DFT results

rev-vdW-DF2 predicts that RuCl2(CO)3 adsorbed on Ru/Si-terminated CsCl-type RuSi(110) precovered with 6.2 CH3 per nm² (surface cell area 0.97 nm²) (remark: the surface itself rearranges; the layer rearranges into a higher form than its reference, and a lower one may exist; an adsorbed state may be short-lived) has a shortest bond from adsorbate Ru to surface Si of 2.42 Å, a shortest bond from adsorbate Ru to surface Ru of 2.85 Å, a shortest bond from adsorbate C to surface Ru of 2.08 Å, a shortest bond from adsorbate Cl to surface Si of 2.57 Å, a shortest bond from adsorbate Cl to surface Ru of 2.57 Å and a longest Ru-C bond length within the adsorbate of 2.02 Å.